Simulation summary

DFT-LDA predicts that TiO2 with a rutile-type crystal structure ((101) film at +2% biaxial strain, space group P1, the ideal rutile cell's axes, single domain at 0 K and fixed strain) (remark: the same calculation in r2SCAN+rVV10 missed its lab check; its symmetry isn't settled; undoped rutile TiO2 comes out much too soft) has a permittivity between fields of ±1 MV/cm (normal to the film) of 320, a polarization induced by 1 MV/cm (normal to the film, in the stiffer sense) of 28.15 μC/cm² and an energy density stored at 1 MV/cm (normal to the film, in the stiffer sense) of 10.07 J/cm³.

ωB97M-V//PBE0-D3(BJ) gives the gas-phase reaction Al(CH3CH(CH3)O)(C2H5)2 → Al(C2H5)2(CH3) + CH3CHO (remark: this method missed its lab check on main-group barriers; the saddle lies below the separated products) an activation enthalpy at 298 K (one step) of 156.2 kJ/mol.

optB88-vdW//rev-vdW-DF2 gives CH3I adsorbate on CoSi2(111), Si-terminated (remark: the same calculation in rev-vdW-DF2 missed its lab check on binding energies) a harmonic free energy of adsorption at 10 Pa (200 °C) of 0.71 eV, a harmonic free energy of adsorption at 10 Pa (300 °C) of 0.93 eV and a harmonic free energy of adsorption at 10 Pa (400 °C) of 1.14 eV.

HSE06 on r2SCAN geometries gives glide on (111) with slip vector 1/2[1-10] in aluminium phosphide (F-43m, cubic) (slip between the closely spaced atomic planes (glide set)) (remark: not checked against measurements) a unstable stacking fault energy (relaxed only along the normal) of 4514 mJ/m².

transition-state theory on optB88-vdW//r2SCAN+rVV10 gives aniline adsorbed on β-Si3N4(0001) with 6.0 OH/nm² and 6.0 NH/nm² (1.50 nm² supercell, gas pressure 10 Pa) (remark: not checked against measurements; the slab has a lower form) a log10 of the equilibrium fractional coverage by the intact molecule, ignoring reactions (250 °C) of -5.5.

PBE0-D3(BJ) predicts that the gas-phase reaction AlMe2(NH2) → AlMe(NH2) + Me has a Al-C distance to the leaving ligand in the reactant of 1.953 Å, a total Wiberg-Mayer bond order to the leaving ligand of 0.82, a relaxed force constant of the bond that breaks of 231 N/m, a Bader charge on the leaving ligand in the reactant of -0.76 e and an electronic dissociation energy to unrelaxed fragments of 389 kJ/mol.

ωB97M-V//ωB97X-D3(BJ) gives the gas-phase dissociation PPhCl2⁻ → PCl2 + Ph⁻ (remark: not checked against measurements) a dissociation energy at 0 K of 3.36 eV.

r2SCAN+rVV10 gives polar Pca2₁ orthorhombic HfO2 (in-plane lattice fixed to the polar phase's (001) plane at +1% biaxial strain, most stable orientation of this phase) (remark: not checked against measurements) an energy relative to the polar Pca21 film of -5.0 meV per formula unit.

PBEsol ΔSCF on r2SCAN+rVV10 geometries predicts that a Si atom (in C3H9Si; bonded to 3 C, and to O of the surface) of the adsorbed product of the step O-H* + SiMe3(NMe2) → O-SiMe3* + HNMe2 on (101) surface of α-cristobalite SiO2 bearing 2.4 trimethylsiloxy and 2.4 OH groups per square nanometer (adsorbate coverage of 0.61 per nm²) (remark: its lab check passed, but had no case like this; one of several forms of this termination; the product may have lower forms) has a core-level Si 2p3/2 binding energy (from the vacuum level of the adsorbate-free surface, calibrated to one measured line) of 105.59 eV and a core-level Si 2p3/2 binding-energy shift (relative to the substrate's own line) of -1.99 eV.

RPBE ΔSCF on r2SCAN+rVV10 geometries predicts that a surface Co atom (bonded to H and 9 Co; level with the adsorbate-free surface's top heavy atom; one of 2 alike) beside reacted H2 (split into 2 × H (on Co)) on bare Co(0001) slab (adsorbate coverage of 1.19 per nm²) (remark: other products may be lower; about the mean of a spin-split line) has a core-level Co 2p3/2 binding-energy shift (relative to the substrate's own line) of -0.09 eV.

HSE06 hybrid DFT predicts that an oxygen vacancy (VO) in m-zirconium oxide (O site in a shell of 3 Zr, mean radius 2.09 Å, charge states +2 and +1 with net moments of 0 μB and 1 μB respectively) (remark: such values missed their lab check) has a relaxation energy (charge +2, from the geometry of charge +1) of 1.15 eV, a Huang Rhys factor (charge +2, from the geometry of charge +1) of 30, an effective phonon energy (charge +2, along the +2/+1 configuration coordinate) of 33 meV, a relaxation energy (charge +1, from the geometry of charge +2) of 1.10 eV, a Huang Rhys factor (charge +1, from the geometry of charge +2) of 28 and an effective phonon energy (charge +1, along the +2/+1 configuration coordinate) of 33 meV.

DFT (PBEsol) gives the band of the Ge-H stretch of GeH bonded to three Si (one mode per cell) at the reacting site after the step SiH4(g) → SiH3* + H* (at neighbouring atoms of two dimers in one row (bare Ge and bare Ge)) on clean (2 × 1) Si(001) surface (computational cell 2.4 nm² in area) (remark: the product may have lower forms) a mean length of the stretching bonds of 1.551 Å.

ωB97X-D3(BJ) gives gaseous Rh(acac)(C2H4) (name: (acetylacetonato)(ethylene)rhodium) a shortest Rh-O distance (center to ligand) of 1.964 Å, a longest Rh-O distance (center to ligand) of 2.022 Å, a Rh-C distance (center to ligand) of 2.088 Å, a smallest C2H4-Rh-O angle of 90 degrees, a largest C2H4-Rh-O angle of 176 degrees and a O-Rh-O angle of 94 degrees.

r2SCAN+rVV10 predicts that Cu(100) under 3% of biaxial tension has a work function of 4.54 eV.

PBE0-D3(BJ) predicts that the gas-phase reaction Si(OMe)3(OSiMe3) → Si(OMe)3 + OSiMe3 has a Si-O distance to the leaving ligand in the reactant of 1.612 Å, a total Wiberg-Mayer bond order to the leaving ligand of 0.79, a relaxed force constant of the bond that breaks of 525 N/m, a Bader charge on the leaving ligand in the reactant of -0.81 e and an electronic dissociation energy to unrelaxed fragments of 592 kJ/mol.

r2SCAN meta-GGA gives the H2O/2OH defect from one additional water molecule in reduced-density a-InGaZnO4 (5.24 g/cm³) (mean over sites beside voids, Fermi level at the conduction band minimum, against water vapour) (remark: a learned potential made the glass; not checked against measurements, and a related check on crystals missed; without dispersion) a formation energy (charge 0, as two hydroxyls) of -1.25 eV and a formation energy (charge 0, as a whole molecule) of -1.02 eV.